Within r2SCAN+rVV10, Mg₈LaSb₆ (space group R3̄, rhombohedral) is found to have a reflectance at a wavelength of 450 nm of 48 %, a reflectance at a wavelength of 550 nm of 40 %, a reflectance at a wavelength of 633 nm of 35 % and a reflectance at a wavelength of 650 nm of 34 %.
Rh₂Zr₂Ge (space group C2/c, monoclinic) was studied in r²SCAN, where its reflectance at a wavelength of 450 nm equals 50 %, its reflectance at a wavelength of 550 nm equals 52 %, its reflectance at a wavelength of 633 nm equals 57 % and its reflectance at a wavelength of 650 nm equals 57 %.
Within r2SCAN+rVV10, Tl₃Se₂O₈ (space group R3̄m, rhombohedral) is found to have a reflectance at a wavelength of 450 nm of 14 %, a reflectance at a wavelength of 550 nm of 13 %, a reflectance at a wavelength of 633 nm of 11 % and a reflectance at a wavelength of 650 nm of 11 %.
Within r²SCAN, CrCoAl5 (space group P4/mmm) is found to have a reflectance at a wavelength of 450 nm of 49 %, a reflectance at a wavelength of 550 nm of 46 %, a reflectance at a wavelength of 633 nm of 50 % and a reflectance at a wavelength of 650 nm of 51 %.
Within r²SCAN, RuPuAsH₂ (space group Cmcm, orthorhombic) is found to have a reflectance at a wavelength of 450 nm of 39 %, a reflectance at a wavelength of 550 nm of 45 %, a reflectance at a wavelength of 633 nm of 47 % and a reflectance at a wavelength of 650 nm of 47 %.
CmAuAl4Ge2 (space group R-3m) was studied in r²SCAN, where its reflectance at a wavelength of 450 nm equals 48 %, its reflectance at a wavelength of 550 nm equals 49 %, its reflectance at a wavelength of 633 nm equals 48 % and its reflectance at a wavelength of 650 nm equals 48 %.
Within r²SCAN, Hf₄ZnN₃ (space group P6₃/mmc, hexagonal) is found to have a reflectance at a wavelength of 450 nm of 61 %, a reflectance at a wavelength of 550 nm of 59 %, a reflectance at a wavelength of 633 nm of 60 % and a reflectance at a wavelength of 650 nm of 61 %.
Within r²SCAN, Al₄IrSc₅ (space group P4/mmm, tetragonal) is found to have a reflectance at a wavelength of 450 nm of 53 %, a reflectance at a wavelength of 550 nm of 58 %, a reflectance at a wavelength of 633 nm of 60 % and a reflectance at a wavelength of 650 nm of 60 %.